With DFT-r2SCAN, we obtain for Cs2K3PuO6 [C2/m] an electron effective mass m* of 24.00 m_e.
Calculations on PuRhSr2O6 [P21/c] with DFT-r2SCAN yield an electron effective mass at 9° from c* of 4.3 m_e, a me* along b of 12 m_e and a me* at 9° from a of 21 m_e.
Calculations on the 193Ir Mössbauer spectrum of LaIrPdSn2 [P21/m] with DFT-r2SCAN yield an Ir isomer shift δ (vs. Ir metal) of 0.16 mm/s.
With DFT-HSE06, we obtain for SrCdIn2Cl6 [P4mm] a theoretical band gap Eg of 4.13 eV.